DFT results

HSE06 run on tetragonal Li3UO4 (space group I4/mmm), (100) facet, 11.1 Å film (remark: doubtful: it includes the strain energy of another functional's geometry) finished: surface energy γ = 0.71 J/m2
PBEsol run on Cu4Hg2Si2S4TeSe3 (space group P1) finished: cell volume per atom = 20.9 Å^3/atom
r2SCAN run on Ag2Al2S3Se (space group C2), Sb substituting for S (site 1 of 2), 1 in 12 finished: theoretical widest DOS gap near the Fermi level EF = 0.926 eV, theoretical occupied-unoccupied gap = 0.165 eV
PET-MAD-S 1.6 (machine-learned potential) run on orthorhombic NbW3Se8 (space group Pmm2), substitutional I on the Se site (I_Se) (site 2 of 4), 1 in 16 (remark: doubtful: it includes the strain energy of another functional's geometry) finished: substitutional energy = 1.52 eV
SevenNet-l3i5+D3(BJ) (machine-learned potential) run on RbLiSnBrCl5 (space group P1) finished: K0 = 14 GPa
HSE06 run on tetragonal Mo5Ir4Ni (space group P4/mmm), (101) facet, 10.8 Å film finished: electronic DOS in a window of about ±0.2 eV centered on the Fermi energy = 0.580 states/eV per atom
PBEsol run on rhombohedral FeRh4Si2 (space group R-3m) (remark: without LO-TO splitting) finished: highest Γ-point phonon frequency = 339 cm-1
r2SCAN run on cubic NH4At (space group P-43m), (110) facet, 15.4 Å film finished: IP = 5.12 eV
r²SCAN+SOC run on Ca2La2Ir (space group P2/m), Pt substituting for Ir, 1 in 6 finished: electronic DOS in a window of about ±0.4 eV centered on the Fermi energy = 0.935 states/eV per atom
HSE06 run on CoIn2, thin film exposing the (101) face, about 8 Å thick (remark: doubtful: the cells may be in different spin or electronic states, so their differences needn't come from the stated change) finished: work function φ = 4.26 eV
PBEsol run on tetragonal La2Y2Ge2O (space group I4/mmm), substitutional Cl on the O site (Cl_O), 1 in 5 (remark: doubtful: the average over energy may be far from the value at the Fermi level itself, and can even change the other way) finished: electronic DOS in a window of about ±0.4 eV centered on the Fermi energy = 0.764 states/eV per atom
SevenNet-l3i5 (machine-learned potential) run on orthorhombic Ba2Au3Si (space group Pmm2), substitutional Zn on the Au site (Zn_Au) (next to 2 Si), 1 in 12 finished: substitutional energy = 0.53 eV
MVS run on CaYS2 (space group P4/mmm), (110) surface, 5.5 Å film (remark: doubtful) finished: work function φ = 1.96 eV
r²SCAN+D3(BJ) run on La2PbCl2 (space group P-3m1), neutral Pb vacancy, 30-atom cell, from the pure elements finished: formation enthalpy = 3.63 eV
r2SCAN run on rhombohedral Nb3Mo3SnGe (space group R3), neutral Ge-on-Mo antisite (Ge_Mo), 32-atom cell finished: electronic DOS in a window of about ±0.4 eV centered on the Fermi energy = 0.529 states/eV per atom
PBEsol+DMFT run on tetragonal Cs2CuMnI6 (space group I4/mmm) (remark: doubtful: differences from other cells or methods may come from unequal k-meshes, smearings or other settings) finished: theoretical bandgap energy = 0.26 eV
r2SCAN run on monoclinic CuIn3 (space group P21/m), (010) facet, 3.9 Å film finished: work function φ = 4.22 eV
LDA+SOC run on MnCo4Pd (space group P2/m) finished: net magnetization = 1.58 μB per atom
HSE03 run on tetragonal Ba3Mg2 (space group P4/mmm), (101) facet, 12.6 Å film finished: work function φ = 2.66 eV
PBEsol run on La8SiSb5 (space group I-4), neutral La interstitial, 28-atom cell finished: electronic DOS in a window of about ±0.4 eV centered on the Fermi energy = 0.854 states/eV per atom
PET-OMAD-S (machine-learned potential) run on monoclinic Zr8CN2 (space group C2/m), (001) facet, 9.7 Å film finished: surface energy γ = 1.30 J/m2
r2SCAN run on MoFe4 (space group I4/mmm) (remark: doubtful) finished: formation energy per atom = 0.08 eV per atom
r2SCAN run on tetragonal V10MnCuSi4 (space group I-42m) finished: formation energy per atom = -0.44 eV per atom
HSE12s run on ThPtAl (space group P31m), neutral Th vacancy, 54-atom cell finished: electronic DOS in a window of about ±0.4 eV centered on the Fermi energy = 0.426 states/eV per atom